compound	symmetry	functional	result
tetragonal BaAu₄SnSb₂	P4/mmm	r²SCAN+rVV10	unscreened Drude plasma frequency ħω_p 4.52 eV; lowest principal unscreened plasma frequency 3.52 eV; lowest-energy plasmon 10.97 eV; plasmonic FOM (−Re ε/Im ε) at 633 nm 0.15; solar-weighted absorptance of an optically thick sample 39 %; luminous transmittance T_lum for a 10 nm thin film 21 %
trigonal Li₃Ag₄Zn₂	P3̄m1	r2SCAN	unscreened Drude plasma frequency ħω_p 7.50 eV; lowest principal unscreened plasma frequency 6.27 eV; lowest-energy plasmon 8.38 eV; plasmonic FOM (−Re ε/Im ε) at 633 nm 4.6; solar-weighted absorptance of an optically thick sample 10 %; luminous transmittance T_lum for a 10 nm thin film 45 %
Ca2InGa	P4/mmm	r2SCAN	unscreened Drude plasma frequency ħω_p 5.94 eV; lowest principal unscreened plasma frequency 5.54 eV; lowest-energy plasmon 11.21 eV; plasmonic FOM (−Re ε/Im ε) at 633 nm 1.0; solar-weighted absorptance of an optically thick sample 31 %; luminous transmittance T_lum for a 10 nm thin film 41 %
Ca3Au3Sn2	Cmcm	r2SCAN	unscreened Drude plasma frequency ħω_p 3.41 eV; lowest principal unscreened plasma frequency 2.46 eV; lowest-energy plasmon 11.51 eV; plasmonic FOM (−Re ε/Im ε) at 633 nm 0.32; solar-weighted absorptance of an optically thick sample 41 %; luminous transmittance T_lum for a 10 nm thin film 31 %
cubic ScMgCd₂	Fm3̄m	r2SCAN	unscreened Drude plasma frequency ħω_p 5.23 eV; lowest-energy plasmon 9.79 eV; plasmonic FOM (−Re ε/Im ε) at 633 nm 0.06; solar-weighted absorptance of an optically thick sample 43 %; luminous transmittance T_lum for a 10 nm thin film 36 %; mean imaginary part of the interband dielectric function from 800 to 2500 nm 24
hexagonal BaYPd₄In₂	P6̄m2	r2SCAN	unscreened Drude plasma frequency ħω_p 4.85 eV; lowest principal unscreened plasma frequency 2.62 eV; lowest-energy plasmon 9.83 eV; plasmonic FOM (−Re ε/Im ε) at 633 nm 0.37; solar-weighted absorptance of an optically thick sample 37 %; luminous transmittance T_lum for a 10 nm thin film 47 %
Ti5Fe4Cu	P4/mmm	r2SCAN	unscreened Drude plasma frequency ħω_p 3.70 eV; lowest principal unscreened plasma frequency 3.01 eV; lowest-energy plasmon 16.12 eV; solar-weighted absorptance of an optically thick sample 44 %; luminous transmittance T_lum for a 10 nm thin film 20 %; energy width ΔE of the hyperbolic window 0.00 eV
tetragonal Ca₂TaIr₄Ga₃	P4̄m2	r2SCAN	unscreened Drude plasma frequency ħω_p 3.45 eV; lowest principal unscreened plasma frequency 2.14 eV; lowest-energy plasmon 15.14 eV; plasmonic FOM (−Re ε/Im ε) at 633 nm 0.18; solar-weighted absorptance of an optically thick sample 45 %; luminous transmittance T_lum for a 10 nm thin film 30 %
orthorhombic Mg₂PdGa₃	Pmm2	r2SCAN	unscreened Drude plasma frequency ħω_p 6.71 eV; lowest principal unscreened plasma frequency 5.12 eV; lowest-energy plasmon 13.11 eV; plasmonic FOM (−Re ε/Im ε) at 633 nm 0.38; solar-weighted absorptance of an optically thick sample 25 %; luminous transmittance T_lum for a 10 nm thin film 15 %
tetragonal PrPtSi	I4₁md	r2SCAN	unscreened Drude plasma frequency ħω_p 3.47 eV; lowest principal unscreened plasma frequency 3.33 eV; lowest-energy plasmon 14.37 eV; plasmonic FOM (−Re ε/Im ε) at 633 nm 0.32; solar-weighted absorptance of an optically thick sample 45 %; luminous transmittance T_lum for a 10 nm thin film 43 %
tetragonal YScMg₂	P4/mmm	r2SCAN	unscreened Drude plasma frequency ħω_p 3.79 eV; lowest principal unscreened plasma frequency 3.64 eV; lowest-energy plasmon 11.62 eV; plasmonic FOM (−Re ε/Im ε) at 633 nm 0.21; solar-weighted absorptance of an optically thick sample 43 %; luminous transmittance T_lum for a 10 nm thin film 29 %
trigonal Ba₃ScSb₂O₉	P3̄m1	r2SCAN	unscreened Drude plasma frequency ħω_p 2.06 eV; lowest principal unscreened plasma frequency 0.78 eV; lowest-energy plasmon 1.11 eV; threshold photon energy ħω_ib for interband absorption 1.73 eV; photon-energy span of the clear window above the plasmon 0.62 eV; solar-weighted absorptance of an optically thick sample 81 %
monoclinic RhIr₂Pt₂	C2/m	r2SCAN	unscreened Drude plasma frequency ħω_p 6.69 eV; lowest principal unscreened plasma frequency 6.53 eV; plasmonic FOM (−Re ε/Im ε) at 633 nm 0.89; solar-weighted absorptance of an optically thick sample 19 %; luminous transmittance T_lum for a 10 nm thin film 11 %; energy width ΔE of the hyperbolic window 0.00 eV
tetragonal Ti₃Mn₂Cu	P4/mmm	r2SCAN	unscreened Drude plasma frequency ħω_p 4.66 eV; lowest principal unscreened plasma frequency 3.77 eV; lowest-energy plasmon 15.79 eV; plasmonic FOM (−Re ε/Im ε) at 633 nm 0.05; solar-weighted absorptance of an optically thick sample 44 %; luminous transmittance T_lum for a 10 nm thin film 33 %
orthorhombic CoGe₂	Pnnm	r2SCAN	unscreened Drude plasma frequency ħω_p 4.68 eV; lowest principal unscreened plasma frequency 3.60 eV; lowest-energy plasmon 18.05 eV; solar-weighted absorptance of an optically thick sample 48 %; luminous transmittance T_lum for a 10 nm thin film 20 %; energy width ΔE of the hyperbolic window 0.00 eV
tetragonal ZrRh₃Al₂	P4/mmm	r2SCAN	unscreened Drude plasma frequency ħω_p 5.14 eV; lowest principal unscreened plasma frequency 4.90 eV; lowest-energy plasmon 15.35 eV; plasmonic FOM (−Re ε/Im ε) at 633 nm 0.02; solar-weighted absorptance of an optically thick sample 44 %; luminous transmittance T_lum for a 10 nm thin film 25 %
orthorhombic RhPd₃Sb₂	Ibam	r2SCAN	unscreened Drude plasma frequency ħω_p 3.97 eV; lowest principal unscreened plasma frequency 2.60 eV; lowest-energy plasmon 14.64 eV; plasmonic FOM (−Re ε/Im ε) at 633 nm 0.27; solar-weighted absorptance of an optically thick sample 41 %; luminous transmittance T_lum for a 10 nm thin film 27 %
rhombohedral LaIrZnAl	R3m	r2SCAN	unscreened Drude plasma frequency ħω_p 4.18 eV; lowest principal unscreened plasma frequency 2.86 eV; lowest-energy plasmon 13.06 eV; plasmonic FOM (−Re ε/Im ε) at 633 nm 0.60; solar-weighted absorptance of an optically thick sample 41 %; luminous transmittance T_lum for a 10 nm thin film 38 %
hexagonal InTa₃S₆	P6₃/mcm	r2SCAN	unscreened Drude plasma frequency ħω_p 2.67 eV; lowest principal unscreened plasma frequency 0.99 eV; lowest-energy plasmon 1.08 eV; photon-energy span of the clear window above the plasmon 0.84 eV; solar-weighted absorptance of an optically thick sample 71 %; luminous transmittance T_lum for a 10 nm thin film 66 %
trigonal BaCaCu₂Si₂	P3̄m1	r2SCAN	unscreened Drude plasma frequency ħω_p 4.77 eV; lowest principal unscreened plasma frequency 2.33 eV; lowest-energy plasmon 3.00 eV; photon-energy span of the clear window above the plasmon 0.00 eV; plasmonic FOM (−Re ε/Im ε) at 633 nm 0.57; solar-weighted absorptance of an optically thick sample 42 %
ZrIn2Sb	P4mm	r2SCAN	unscreened Drude plasma frequency ħω_p 4.46 eV; lowest principal unscreened plasma frequency 4.29 eV; lowest-energy plasmon 13.82 eV; plasmonic FOM (−Re ε/Im ε) at 633 nm 0.20; solar-weighted absorptance of an optically thick sample 36 %; luminous transmittance T_lum for a 10 nm thin film 18 %
Nb4AuGaC2	P-6m2	r2SCAN	unscreened Drude plasma frequency ħω_p 3.74 eV; lowest principal unscreened plasma frequency 1.69 eV; lowest-energy plasmon 17.38 eV; plasmonic FOM (−Re ε/Im ε) at 633 nm 0.02; solar-weighted absorptance of an optically thick sample 43 %; luminous transmittance T_lum for a 10 nm thin film 24 %
tetragonal Nb₅Mo₄Ir	P4/mmm	r2SCAN	unscreened Drude plasma frequency ħω_p 4.97 eV; lowest principal unscreened plasma frequency 4.18 eV; lowest-energy plasmon 11.21 eV; plasmonic FOM (−Re ε/Im ε) at 633 nm 0.31; solar-weighted absorptance of an optically thick sample 33 %; luminous transmittance T_lum for a 10 nm thin film 17 %
orthorhombic TiTaMn	Imma	r2SCAN	unscreened Drude plasma frequency ħω_p 3.57 eV; lowest principal unscreened plasma frequency 3.00 eV; lowest-energy plasmon 19.00 eV; plasmonic FOM (−Re ε/Im ε) at 633 nm 0.01; solar-weighted absorptance of an optically thick sample 40 %; luminous transmittance T_lum for a 10 nm thin film 17 %